Calculated properties

- interstitially incorporated Cu in amorphous Al2SiO5, in charge state +1, E_F = (E_VBM + E_CBM)/2, averaged over the most favourable site per cell: PBEsol on r²SCAN geometries (remark: not checked against measurements; a learned potential made the glass) solution energy (against bulk Cu) 1.28 eV, solution energy (against a free Cu atom) -2.79 eV
- (2,4-dimethylpentadienyl)(ethylcyclopentadienyl)ruthenium adsorbed on amorphous Si3N4 with 4.3 NH2 and 4.3 NH per nm², molecular adsorption, coverage 0.86 nm⁻²: r²SCAN+rVV10 (remark: not checked against measurements; one small patch, and a learned potential made the glass; the surface is metastable, as it has a lower form) adsorption energy (negative if bound) -0.96 eV
- hexagonal VN (vanadium nitride) (space group P-6m2, no. 187), dissolved Co, Δμ_i ≤ 0 and vacancy E_f ≥ 0 as the only bounds on the rich limits, no limits from other compounds: optB86b-vdW on r²SCAN geometries (remark: the same calculation in r2SCAN missed its lab check; this route is in doubt) equilibrium activation energy of diffusion by N vacancies, from its most stable site (V-rich) 4.73 eV, equilibrium activation energy of diffusion by N vacancies, from its most stable site (N-rich) 12.93 eV
- gaseous Al(allyl)Me2, name: (allyl)dimethylaluminium: r²SCAN-D4//ωB97X-D3(BJ) (remark: not checked against measurements) vertical ionization energy 8.40 eV, adiabatic ionization energy 7.62 eV